First-principles data

| Crystal | System | Functional | Remark | Bond cleavage energy at 0 K [eV] |
|---|---|---|---|---|
| vapor-phase elimination of atomic Cl from Al(SiCl<sub>3</sub>)Cl<sub>2</sub> to give Al(SiCl<sub>3</sub>)Cl | - | ωB97M-V//ωB97X-D3(BJ) | not checked against measurements | 4.97 |
| the gas-phase dissociation NOI → NI + O | - | r²SCAN-D4//ωB97X-D3(BJ) | not checked against measurements | 5.58 |
| gas-phase dissociation Nb(OEt)5 → Nb(OEt)4 + OEt | - | r²SCAN-D4//ωB97X-D3(BJ) | not checked against measurements; a structure keeps a stray imaginary mode | 3.84 |
| the gas-phase dissociation 1-C6H12 → nPr + allyl | parent molecule: 1-hexene, allyl: allyl radical | CCSD(T)//ωB97X-D3(BJ) | not checked against measurements | 3.17 |
| the gas-phase dissociation FeS → Fe + S | - | ωB97M-V//ωB97X-D3(BJ) | not checked against measurements | 3.02 |
| the gas-phase dissociation FCO → CF + O | - | ωB97M-V//ωB97X-D3(BJ) | not checked against measurements | 6.86 |
| gas-phase dissociation SiF3(NEtMe) → SiF2(NEtMe) + F | - | CCSD(T)//ωB97X-D3(BJ) | not checked against measurements | 7.05 |
| gas-phase dissociation BMe2(NMe3) → BMe(NMe3) + CH3 | - | CCSD(T)//ωB97X-D3(BJ) | not checked against measurements | 3.61 |